Simulation summary

formula; symmetry; system; method; result; lab value
CaIn2; #194; -; DFT-PBEsol; "lattice constant a 4.867 Å; lattice constant c 7.625 Å"; a = 4.9, c = 7.75 Å (CaIn2 type)
rock-salt InN; Fm-3m; -; DFT-r2SCAN; "lattice constant a 4.662 Å; density 8.443 g/cm³; mean distance to the nearest neighbour 2.331 Å; shortest distance between two atoms 2.331 Å"; InN (wurtzite, P63mc): density = 6.88 g/cm³ (300 K)
ordered Ga0.75Al0.25P0.5Sb0.5; #8; -; DFT-r2SCAN; "lattice constant a 15.18 Å; lattice constant b 4.091 Å; lattice constant c 7.080 Å"; -
PbTi2SnO6; #99; -; DFT-r2SCAN; "lattice constant a 5.414 Å; lattice constant c 4.537 Å"; -
BiSb3S3Te3; #8; -; PBE+D3(BJ); "lattice constant a 14.80 Å; lattice constant b 4.049 Å; lattice constant c 9.201 Å; density 6.361 g/cm³; mean distance to the nearest neighbour 2.698 Å; β of the conventional cell 94.27 °"; -
Cs2ZrI6 (cesium zirconium iodide); #225; Ba substitutional on Cs (Ba_Cs), doped with 12.5% barium; DFT-PBEsol; "lattice constant a 11.52 Å; change in volume per atom -0.452 %"; -
TaMo; Cmmm; -; DFT-PBE; "lattice constant a 3.239 Å; lattice constant b 4.661 Å; lattice constant c 4.482 Å"; -
Zr2NbMoC4; #2; N substitutional on C (N_C) (next to 2 Mo, 1 Nb and 3 Zr), substituted fraction x = 1/16; DFT-PBE; "lattice constant a 3.224 Å; lattice constant b 5.556 Å; lattice constant c 5.594 Å; mean distance from the doped site to its 6 nearest neighbours 2.331 Å; change in volume per atom 0.023 %"; -